Simulation summary

We ran ωB97X-D3(BJ) on the reactant complex of the gas-phase protolysis TaH2Cp2(OH) + H2O → TaHCp2(OH)2 + H2 (singlet) and found that its H-H distance (bond that the reaction forms) is 3.99 Å and its H-H Mayer bond order (bond that the reaction forms) is 0.00.